Simulation summary

- Al2AsB2N3 (space group R3m): PET-OMAD-S (machine-learned potential) ΔHf -0.73 eV per atom
- B6Nb4Zr (space group Cmmm): PET-OMat-S (machine-learned potential) mean atomic volume 11.2 Å3/atom
- SrPdF6 (space group R-3): SevenNet-l3i5 (machine-learned potential) mean atomic volume 16.0 Å3/atom
- In3S2SeTe (space group P-1), P-1 site ordering, fraction of unlike pairs = 60%: r2SCAN computed energy gap 0.00 eV
- Ba2Pd2Pt2Sb3 (space group I-4m2): PBEsol density of electronic states g(E) within roughly 0.2 eV on either side of the Fermi level 0.447 states/eV per atom, GH 30.65 GPa, isotropic Young's modulus in the Voigt–Reuss–Hill (VRH) scheme 82.17 GPa, elastic modulus C11 125.0 GPa, elastic modulus C12 51.89 GPa, elastic modulus C13 71.53 GPa
- Ca4Co3Ir3Pb2 (space group R-3m): PBEsol+DMFT largest long-lived d-shell local moment in the paramagnetic state 1.120 μB, maximum instantaneous local moment of a d shell 1.661 μB, mass enhancement factor 3.283
- Al3Ir8Mg4Si (space group Pm-3m): PBEsol GH 116.7 GPa, isotropic Young's modulus in the Voigt–Reuss–Hill (VRH) scheme 295.8 GPa, elastic modulus C11 359.9 GPa, elastic modulus C12 138.6 GPa, elastic modulus C44 120.9 GPa, Voigt-Reuss-Hill Poisson ratio ν_VRH 0.268
- Si6TaV2 (space group C222), under biaxial strain of +3% in the (001) plane: PET-MAD-S 1.6 (machine-learned potential) energy relative to the unstrained structure 25.69 meV per atom, half-trace of the in-plane stress tensor (compression negative) 9.709 GPa